formula & symmetry & functional & static dielectric constant κ \\
\hline
lithium hexafluorohafnate & P-31m & DFT-PBE & 9.5 \\